DFT results

adsorbed AlH2I on the Al/Cu-terminated (001) facet of the η2 phase of CuAl (lattice parameters a > c > b) by rev-vdW-DF2 => ΔE_ZPE upon adsorption 0.07 eV, net atoms-in-molecules (AIM) charge of the adsorbate -0.70 e, ΔΦ_ads at an area of 1.23 nm² per adsorbate 0.59 eV, highest harmonic vibrational frequency of the adsorbate 1471 cm^-1
Ru(CO)5_ads on ruthenium (0001) by rev-vdW-DF2 (remark: a ligand is bound by another atom than usual; some starts fell apart, so it may be short-lived) => ΔE_ZPE upon adsorption -0.06 eV, net atoms-in-molecules (AIM) charge of the adsorbate -1.38 e, ΔΦ_ads at an area of 1.59 nm² per adsorbate 0.27 eV, highest harmonic vibrational frequency of the adsorbate 2016 cm^-1